Calculated properties

According to PBEsol ΔSCF on r2SCAN+rVV10 geometries, a surface Ta atom (bonded to 10 Ta, and to Cl and Hf of the adsorbate; 0.1 Å above the adsorbate-free surface's top heavy atom) beside the adsorbed product of the step HfCl4 → HfCl3* + Cl* on clean Ta(110) (0.81 nm⁻² coverage) (remark: its lab check passed, but had no case like this; the product may have lower forms) has an E_B(Ta 4f7/2) (E_F = 0, calibrated to one experimental line) of 22.04 eV and a Ta 4f7/2 chemical shift referenced to the substrate's own Ta 4f7/2 line of 0.47 eV. At the RPBE ΔSCF on r2SCAN+rVV10 geometries level, a surface Ta atom (bonded to 5 N, and to Si of the adsorbate; 0.6 Å below the adsorbate-free surface's top heavy atom) beside intact adsorbed Si2Cl6 on clean (100) facet of the cubic polymorph of TaN (distorted structure) (0.65 nm⁻² coverage) (remark: its lab check passed, but had no case like this; the thin slab distorts; the surface is metastable, as it has a lower form; partly dissociated, with a bond stretched by over 18%; the slab is probably too thin, so it may be 0.4 eV off; its calibration, in a metal, may not carry over) shows an E_B(Ta 4f7/2) (E_F = 0, calibrated to one experimental line) of 23.64 eV.